First-principles data

| formula | space group | system | functional | average nearest-neighbour interatomic distance [Å] | slab thickness between the outermost nuclei [Å] | minimum nearest-neighbour distance [Å] |
|---|---|---|---|---|---|---|
| PdNi5(100) surface | C2/m | 3.8 Å film | PBEsol | 2.358 | 2.312 | 2.311 |